compound & symmetry & case & functional & density of electronic states g(E) within roughly 0.2 eV on either side of the Fermi level [states/eV per atom] & strain energy [meV/atom] & avg. in-plane stress (+ = tension) [GPa] \\
\hline
CSi3 & P3m1 & +2.4% biaxial strain in the (0001) plane, other dimensions held & DFT-PBE & 0.112 & 12.69 & 5.607 \\